Simulation summary

1. monoclinic InAlGaB$_2$N$_5$ (Cm), under biaxial strain of -2.4% in the (001) plane: DFT-HSE06 theoretical smallest direct gap 3.280 eV